First-principles data

PuIr6Si4 [P-6m2] by DFT-r2SCAN => states at the Fermi level 0.44 per eV per atom
Sn2YZn2 [Cmcm] by DFT-r2SCAN => states at the Fermi level 0.26 per eV per atom
GePd6Si2 [P-62m] by DFT-r2SCAN => states at the Fermi level 0.20 per eV per atom
In3Sr4 [R-3] by DFT-r2SCAN => states at the Fermi level 0.59 per eV per atom
Ti6Zn7 [R-3m] by DFT-r2SCAN => states at the Fermi level 0.60 per eV per atom
CaMnP2V [I-4m2] by DFT-r2SCAN => states at the Fermi level 0.39 per eV per atom
Co2HfY [P4/mmm] by DFT-r2SCAN => states at the Fermi level 0.42 per eV per atom
BaPd2In [R-3m] by DFT-r2SCAN => states at the Fermi level 0.50 per eV per atom
La4PPd12 [I4mm] by DFT-r2SCAN => states at the Fermi level 0.22 per eV per atom
Pd2Si2Zr [Cmc2_1] by DFT-r2SCAN => states at the Fermi level 0.36 per eV per atom
CaHfIr2Zr [I-4m2] by DFT-r2SCAN => states at the Fermi level 0.68 per eV per atom
Cu2In3Y3 [P-62m] by DFT-r2SCAN => states at the Fermi level 0.52 per eV per atom